Ca6PtAg in Amm2
functional: HSE
remark: without LO-TO splitting
highest Γ-point phonon frequency: 187 cm⁻¹

Y₆Ge₃Se₂S in C2/m
functional: WC
remark: doubtful: it includes the strain energy of another functional's geometry
formation energy from the elements: -1.49 eV atom⁻¹

Cs2SiCl4Br2 in I4/mmm
functional: HSE
theoretical E_g: 4.04 eV

HgAl₂PbCl₄ in C2/m, in the HgIn₂PbCl₄ lattice
functional: r2SCAN+SOC
density of states N(E) averaged over approximately E_F ± 0.2 eV: 0.154 states/eV per atom

Ti₃Rh₂Ag in P4/mmm
functional: vdW-DF2
theoretical E_g: 0.00 eV

ScIn2N3 in P3m1
functional: PET-MAD-S 1.6 (machine-learned potential)
cell volume per atom: 15.3 Å^3/atom

Heusler Co₂MnSn
functional: HSE12s
remark: doubtful
lowest optical-branch frequency at the BZ center (negative for an imaginary mode): 155.3 cm⁻¹

RbAu in Fm3̄m
functional: HSE
remark: without LO-TO splitting
highest Γ-point phonon frequency: 59 cm⁻¹